Computed values

r2SCAN+SOC predicts that a neutral Nb antisite on the Rh site (Nb_{Rh}) (site 4 of 4) in Rh₉Nb₂Sc (space group P4/mmm) (48-atom simulation cell) has a DOS near EF (about ±0.4 eV) of 0.704 states/eV per atom. HLE17 predicts that NiTiC (space group P6̄2m) (remark: doubtful: the average over energy may be far from the value at the Fermi level itself, and can even change the other way) has a DOS near EF (about ±0.4 eV) of 0.468 states/eV per atom. BLYP gives a substitutional K impurity at the Sr site (K_{Sr}) in InPd₄Sr (space group F4̄3m) (x_K = 25%) (remark: doubtful) a DOS near EF (about ±0.4 eV) of 0.462 states/eV per atom. DFT-PBEsol gives Ag substituting for Cu in CaCu2Si (space group P63/mmc) (1 in 16) (remark: doubtful) a DOS near EF (about ±0.4 eV) of 0.349 states/eV per atom. OFR2 gives a substitutional W impurity at the Hf site (W_{Hf}) (14-fold site) in AlRu₄Hf₃ (space group R3̄m) (sublattice concentration 1/12) a DOS near EF (about ±0.4 eV) of 0.305 states/eV per atom. r2SCAN+SOC gives Ta5MoIr6 (space group Amm2) (far pair) a DOS near EF (about ±0.4 eV) of 0.717 states/eV per atom. DFT (r2SCAN) gives a neutral Cu-on-Hf antisite in Hf2FeCu (space group Fm-3m) (32-atom cell) a DOS near EF (about ±0.4 eV) of 0.697 states/eV per atom, a spin polarisation of the electronic states near the Fermi level of -10.91 %, a cell spin magnetic moment of 3.852 Bohr magnetons and a maximum site-projected spin moment of 1.665 Bohr magnetons. DFT (r2SCAN) gives a neutral vacant Y site (Va_{Y}) in ScY₂La₃Te₆ (space group C2/m) (36-atom simulation cell) a DOS near EF (about ±0.4 eV) of 0.627 states/eV per atom. hybrid DFT (HSE06) predicts that a substitutional Si impurity at the As site (Si_{As}) in AlIn₃AsSb₃ (space group P3m1) (sublattice concentration 1/4) has a DOS near EF (about ±0.4 eV) of 0.142 states/eV per atom. TASK predicts that a neutral vacant Ag site (Va_{Ag}) in AgPt₇ (space group Fm3̄m) (32-atom simulation cell) has a DOS near EF (about ±0.4 eV) of 1.099 states/eV per atom. HSEsol predicts that a substitutional As impurity at the N site (As_{N}) (site 2 of 4) in W₄NbCN₄ (space group P3m1) (sublattice concentration 1/16) has a DOS near EF (about ±0.4 eV) of 0.216 states/eV per atom. vdW-DF-C09 gives Nb₂Ti₄CN₅ (space group C2/m) a DOS near EF (about ±0.4 eV) of 0.408 states/eV per atom.